First-principles data

Task: estimate the r²SCAN+U shifted to the HSE06 gap result for Ti4O7 (space group P1).
Answer: computed absorption onset relative to the band gap 0.08 eV, photon energy at which the direct absorption coefficient reaches 10 μm⁻¹ 1.43 eV, α at 589 nm (direct transitions only) 19 per μm and ideal solar cell efficiency η (thickness L = 0.5 μm, direct absorption) 30.2 %

Task: estimate the r²SCAN+rVV10 result for monoclinic BaPtAuBiSb (space group P2_1/m).
Answer: Ba 5p orbital occupancy per atom 6.0, occupied Ba 5p band center relative to the Fermi level -13.70 eV, Pt 5d orbital occupancy per atom 9.1, occupied Pt 5d band center relative to the Fermi level -3.34 eV, Au 5d orbital occupancy per atom 9.7 and occupied Au 5d band center relative to the Fermi level -4.62 eV